optB88-vdW run on HfZr2PtTe8 in P3m1, neutral Zr vacancy (site 2 of 2), 36-atom cell (remark: doubtful: the cell's symmetry or starting geometry may have kept it from a lower structure) finished: density of states within about 0.4 eV of the Fermi level = 0.369 states/eV per atom
DFT-PBEsol run on AlCuMg2, thin film exposing the (0001) face, film thickness ~13 Å, plane indexed on the ordered lattice, Ca replacing the outermost Mg atoms finished: mean distance to the nearest neighbour = 2.704 Å, height between the outermost atoms = 12.05 Å, distance from a replaced site to the nearest atom of the rest of the film = 3.124 Å
DFT-HSE06 run on Sc2Se3, Y substituting for Sc in a sheet, 1 in 14 finished: electron affinity = 4.61 eV
DFT-PBEsol run on As2Mo2P in Imm2 finished: formation energy = -0.33 eV per atom
DFT-HSE06 run on Cl3NY2 in Pbcn finished: theoretical widest gap near the Fermi level = 4.853 eV, theoretical gap between filled and empty levels = 4.853 eV
HISS run on Hf2TiNbN4 in R3m, (11-20) surface, 7.8 Å film (remark: doubtful: it includes the strain energy of another functional's geometry) finished: surface energy = 2.62 J/m²
PBEsol+D3(BJ) run on Cl4Sr in P-1 (remark: doubtful) finished: electron effective mass = 1.80 electron masses
optB88-vdW run on Al4CoNi2Ti in P4/mmm, magnesium on the titanium site, 1 out of 4 finished: density of states within about 0.4 eV of the Fermi level = 0.540 states/eV per atom
HSE12 run on PdPt in P-6m2, (11-20) slab, slab thickness = 4.1 Å (remark: doubtful) finished: density of states within about 0.2 eV of the Fermi level = 0.853 states/eV per atom
DFT-HSE06 run on AlCuIrMg in F-43m, neutral aluminum vacancy, 32-atom supercell, elemental reference states (remark: doubtful: it includes the strain energy of another functional's geometry) finished: formation energy = 2.88 eV
DFT-PBEsol run on ordered In0.25Ga0.75P in Pm-3m (remark: doubtful: the cell and its end members may not have kept one structure) finished: energy of mixing from InP and GaP in the Fm-3m structure = 41.66 meV/atom
DFT-r2SCAN run on hexagonal OZr, hydrogen on the oxygen site, 1 out of 18 finished: substitution energy = 5.88 eV